Task: estimate the DFT (r2SCAN) result for Ni-site In in amorphous Ni50Ta50 (mean over sites) (remark: this method missed its lab check; a learned potential made the glass; some hops end in hardly any well; only 1 site gave a value; sites were chosen for an easy hop of the host's atom).
Answer: Ea(vacancy hop) − Ea(Ni self-hop), from barrier difference minus vacancy binding 0.58 eV

Task: estimate the DFT (r2SCAN) result for Ni-site Sb in amorphous Ni50Zr50 (mean over sites) (remark: this method missed its lab check; a learned potential made the glass; only 1 site gave a value; sites were chosen for an easy hop of the host's atom).
Answer: Ea(vacancy hop) − Ea(Ni self-hop), from barrier difference minus vacancy binding -0.03 eV

Task: estimate the DFT (r2SCAN) result for Ni-site In in amorphous Ni60Nb40 (mean over sites) (remark: this method missed its lab check; a learned potential made the glass; only 1 site gave a value; sites were chosen for an easy hop of the host's atom).
Answer: Ea(vacancy hop) − Ea(Ni self-hop), from barrier difference minus vacancy binding -0.39 eV